α-cristobalite SiO2(101) with 4.9 single silanols per nm², reaction O-H* + Cu(dmap)2 → O-Cu(dmap)* + Hdmap (first ligand exchange; dmap = 1-dimethylamino-2-propoxo), 1.63 nm² cell
functional: r2SCAN+rVV10
remark: this method missed its lab check on barriers
E_a from the adsorbed state: 0.09 eV
transition-state energy relative to the separated reactants: -1.84 eV
energy barrier of the reverse surface reaction, from adsorbed products: 0.02 eV
energetic span δE, max(E_j − E_i) with state j after state i, desorption included: 1.63 eV

low-density a-InGaZnO4 (ρ = 5.53 g/cm³), defect-free, melt-quenched sample 1
functional: r2SCAN ΔSCF
remark: such values missed their lab check; a learned potential made the glass
change in the mean O 1s − In 3d binding energy difference relative to crystalline In2O3: 0.02 eV
shift of the average ΔBE (O 1s − Ga 2p) from its value in crystalline β-Ga2O3: -0.39 eV
change in the mean O 1s − Zn 2p binding energy difference relative to crystalline ZnO: -0.45 eV